First-principles data

Within MACE-MPA-0 (machine-learned potential), SrTi3O6 (space group P4/mmm) (remark: without LO-TO splitting) is found to have a highest zone-center phonon frequency of 722 cm-1.
the Sr-Ca-Re-Bi compound SrCaRe2Bi4 (space group P4mm) was studied in DFT (LDA), where its formation energy equals 0.04 eV/atom.